CaS2 (space group Cmcm) / HISS / mean electron effective mass 0.39 m_e
CsBaSb (space group P4/nmm) / r2SCAN meta-GGA / mean electron effective mass 0.28 m_e
Na2In3BrCl4 (space group C2/m) / DFT (PBEsol) (remark: doubtful) / mean electron effective mass 0.37 m_e
K2NaH2F (space group Cmcm) / r2SCAN+D4 / mean electron effective mass 0.94 m_e